First-principles data

Formula & System & Functional & Remark & Et − EV (+1/0, ML WSe2) [eV] \\
\hline
O vacancy near the interface of amorphous HfO2 on monolayer WSe2 & a-HfO2 side, 6.3 Å from interface 2, site with 3 Hf nearest neighbors & HISS & one site in one model; a metastable level in HSE06; the glass itself may hold the carrier; the same calculation in HSE06 missed its lab check & 1.41 \\